Simulation summary

Calculations on interstitial S diffusion in nickel monosilicide (Pnma, #62) (in its equilibrium configuration S kicks out a host Ni atom and occupies its site) with r2SCAN (remark: not checked against measurements; the small cell strains the saddle, raising its energy; an unconverged hop may be higher; a lower path may have been missed) yield a migration barrier for diffusion along [010] (without zero-point energy) of 1.45 eV and a migration barrier for diffusion along [010] (with zero-point energy) of 1.43 eV.

Calculations on interstitial H diffusion in dinickel silicide (Pnma, #62) with PBEsol on rescaled r²SCAN geometries (remark: not checked against measurements; reaching this path from the most stable site may cost more) yield a migration barrier for diffusion along [010] (without zero-point energy) of 0.48 eV and a migration barrier for diffusion along [010] (with zero-point energy from r2SCAN) of 0.50 eV.